{"formula": "Al4Ge2La3", "sg": "C2/m", "xc": "HSE", "calculated E_g [eV]": 0.00}
{"formula": "AsGa4In3P6", "sg": "R3m", "xc": "r²SCAN", "formation energy per atom [eV per atom]": -0.41}
{"formula": "C8H2F4Se4", "sg": "C2/m", "case": "at 4.5 GPa", "xc": "r2SCAN+D3(BJ)", "remark": "doubtful", "hole conductivity effective mass (directional harmonic mean) [m0]": 2.952}
{"formula": "C7Si4V3", "sg": "R3m", "case": "P = 7.5 GPa", "xc": "GGA-PBEsol", "N(E) within ~0.4 eV of E_F [states/eV per atom]": 0.325}
{"formula": "CoLaPt3Rh", "sg": "Imma", "xc": "GGA-PBEsol", "remark": "not the ground state", "cell volume per atom [Å³/atom]": 17.1}
{"formula": "Fe2S6Te", "sg": "P42/mnm", "xc": "HSEsol", "net spin moment [μ_B/atom]": 0.68}
{"formula": "ordered In0.6Ga0.4Sb", "sg": "I-4m2", "xc": "r²SCAN", "a-axis length [angstrom]": 4.517, "lattice parameter c [angstrom]": 32.00, "density [g cm⁻³]": 5.559, "avg. NN distance r_NN [angstrom]": 2.744, "minimum distance from In to its nearest neighbors [angstrom]": 2.815, "first-shell In bond distance (max.) [angstrom]": 2.821}
{"formula": "IrSnTe", "sg": "P21/c", "xc": "r²SCAN", "formation energy per atom [eV per atom]": -0.41}
{"formula": "NaBaCdSb", "sg": "F-43m", "xc": "GGA-PBEsol", "calculated E_g [eV]": 0.44}
{"formula": "Sr2Pt3ZnSb4", "sg": "P-4m2", "xc": "GGA-PBEsol", "minimum optical phonon frequency ω_min at the Γ point (imaginary modes negative) [cm^-1]": -55.44}
{"formula": "ScHf2Fe9", "sg": "R-3m", "xc": "MACE-MPA-0 (machine-learned potential)", "cell volume per atom [Å³/atom]": 13.9}
{"formula": "Se8TaZr3", "sg": "C2/m", "xc": "HSE", "N(E) within ~0.4 eV of E_F [states/eV per atom]": 0.283}